{"compound": "monoclinic Ni₃PtSi₄", "space_group": "Pm", "method": "r2SCAN", "Drude plasma energy ħΩ_p [eV]": 4.78, "root-mean-square Fermi velocity [×10⁵ m/s]": 6.50, "product of resistivity and mean free path [×10⁻¹⁶ Ω m²]": 14.7, "lowest plasma frequency ωp [eV]": 3.99, "largest principal value of ωp [eV]": 5.27, "product of bulk resistivity and mean free path (ρ0λ) along the optimal axis [×10⁻¹⁶ Ω m²]": 11.5}
{"compound": "orthorhombic Y₂MgNi₂", "space_group": "Cmmm", "method": "r2SCAN", "V/N [Å³ per atom]": 20.9}
{"compound": "tetragonal TaNi₂Pt", "space_group": "I4̄m2", "method": "r2SCAN", "Drude plasma energy ħΩ_p [eV]": 4.26, "root-mean-square Fermi velocity [×10⁵ m/s]": 4.70, "product of resistivity and mean free path [×10⁻¹⁶ Ω m²]": 13.5, "lowest plasma frequency ωp [eV]": 4.21, "largest principal value of ωp [eV]": 4.34, "product of bulk resistivity and mean free path (ρ0λ) along the optimal axis [×10⁻¹⁶ Ω m²]": 12.8}
{"compound": "hexagonal Mg₁₅Zr", "space_group": "P6̄m2", "method": "r2SCAN", "average Bader charge of Mg [e]": 0.41, "average Bader charge of Zr [e]": -6.15}
{"compound": "tetragonal Ti₅VGa₂", "space_group": "P4̄m2", "method": "r2SCAN", "n(Ti 3d) per atom summed over filled states": 2.9, "occupied Ti 3d band center relative to the Fermi level [eV]": -1.38, "n(V 3d) per atom summed over filled states": 3.9, "occupied V 3d band center relative to the Fermi level [eV]": -1.35, "n(Ga 4s) per atom summed over filled states": 1.2, "occupied Ga 4s band center relative to the Fermi level [eV]": -7.05}
{"compound": "monoclinic La₂IrGa₂", "space_group": "C2/m", "method": "r2SCAN", "Drude plasma energy ħΩ_p [eV]": 2.97, "root-mean-square Fermi velocity [×10⁵ m/s]": 3.36, "product of resistivity and mean free path [×10⁻¹⁶ Ω m²]": 20.3, "lowest plasma frequency ωp [eV]": 2.05, "largest principal value of ωp [eV]": 4.05, "product of bulk resistivity and mean free path (ρ0λ) along the optimal axis [×10⁻¹⁶ Ω m²]": 11.8}
{"compound": "hexagonal CuCm₃SnS₇", "space_group": "P6₃", "method": "r2SCAN", "energy above the hull (EAH) [meV per atom]": 0.0, "energy of cohesion [eV/atom]": 4.87, "mass per unit volume [g/cm^3]": 7.13, "net magnetisation [μB per formula unit]": 7, "DFT+SOC formation energy [eV/atom]": -1.582}
{"compound": "RbHg2", "space_group": "Imma", "method": "r2SCAN", "perceptual lightness L*": 52, "colour parameter a*": 5, "b* value": -21, "CIELAB chroma": 22}
{"compound": "tetragonal LiAgInF₆", "space_group": "P4₂nm", "method": "r2SCAN", "electron DOS mass mde [m_0]": 15, "effective conduction band density of states (300 K) [per cm³]": 1.4e+21, "energy separation to the next conduction band of the same spin [eV]": 0.00, "hole DOS effective mass [m_0]": 31, "NV (300 K) [per cm³]": 4.3e+21, "energy offset ΔE to the next same-spin valence band [eV]": 0.00}
{"compound": "tetragonal CrPd₁₄Cu", "space_group": "P4/mmm", "method": "r2SCAN", "avg. Bader vol. (Cr) [Å^3]": 10.3, "avg. Bader vol. (Pd) [Å^3]": 15.2, "avg. Bader vol. (Cu) [Å^3]": 11.2}
{"compound": "monoclinic TlBi₂FeO₆", "space_group": "P2₁/c", "method": "r2SCAN+U", "maximum sphere-projected spin moment [μ_B]": 3.98, "energy by which the best altermagnetic configuration is favored over the best non-altermagnetic one [meV per magnetic atom]": -0.9}
{"compound": "Ba2Sb2O7", "space_group": "Imma", "method": "r2SCAN + spin-orbit coupling", "magnitude of the valence-band spin splitting [meV]": 0.00, "valence-band spin-splitting coefficient α [eV Å]": 0.00, "energy separation of the spin-split conduction bands [meV]": 0.00, "conduction band spin splitting parameter αc [eV Å]": 0.00}
{"compound": "monoclinic BaTcO₄Cl", "space_group": "C2/m", "method": "r2SCAN", "m*h,∥c [m_0]": 1.1}
{"compound": "triclinic C₁₆H₁₀Cl₄O₆Zn", "space_group": "P1̄", "method": "r2SCAN+rVV10", "stiffness coefficient c45 [GPa]": 3.0, "stiffness coefficient c46 [GPa]": -1.7, "stiffness coefficient c56 [GPa]": 0.6}
{"compound": "V5Fe6Ni", "space_group": "Immm", "method": "r2SCAN", "density of states at the Fermi level [per eV per atom]": 0.90}
{"compound": "tetragonal La₈CuMn₇O₂₄", "space_group": "P4/mmm", "method": "r2SCAN+U", "average Bader charge of La [e]": 2.17, "average Bader charge of Cu [e]": 1.13, "average Bader charge of Mn [e]": 1.83, "average Bader charge of O [e]": -1.31}